{"formula": "a shorted capacitor of polar (Pca21) Hf0.5Zr0.5O2 (001) between N-ended TiN(111) electrodes", "case": "8 cation planes thick, ordered alloy, rock-salt TiN strained to fit the film, abrupt single-domain model, polarization counted from cubic fluorite, with 1/2 O added for each outermost cation at its top interface", "xc": "LDA on r2SCAN+rVV10 geometries", "remark": "not checked against measurements; an electrode reconstructed", "shift in the average of the top and bottom electron barriers on switching the polarization from down to up [eV]": -1.23, "ΔE (P_up state minus P_down state) [J m⁻²]": 1.22}
{"formula": "T-phase (P4mm) PbTiO3 (001) layer between two grounded Ir (001) contacts", "case": "film of 16 cation layers, bottom termination TiO2, top termination PbO, face-centred cubic Ir electrodes matched to the film lattice, ideal abrupt interfaces, single-domain", "xc": "RPBE on r2SCAN+rVV10 geometries", "remark": "not checked against measurements; carriers spilled into the film in r2SCAN+rVV10, so barriers and fields reflect a pinned band edge, not the interface", "shift in the average of the top and bottom electron barriers on switching the polarization from down to up [eV]": 0.63}
{"formula": "a shorted capacitor of wurtzite AlN (0001) between Pt(111) electrodes", "case": "8 cation planes thick, fcc Pt strained to fit the film, abrupt single-domain model, with 1 N removed and 1 O added for each outermost cation at its top interface", "xc": "PBEsol on r2SCAN+rVV10 geometries", "remark": "not checked against measurements; an electrode reconstructed", "shift in the average of the top and bottom electron barriers on switching the polarization from down to up [eV]": -0.96, "ΔE (P_up state minus P_down state) [J m⁻²]": 1.04}